Simulation summary

1. L12 PtCo₃: HISS (remark: doubtful: the cell isn't fully relaxed) near-Fermi-level density of states (DOS, window half-width ≈ 0.4 eV) 0.385 states/eV per atom, degree of spin polarisation around EF -60.33 %, maximum spin magnetic moment on a single atom 2.237 μ_B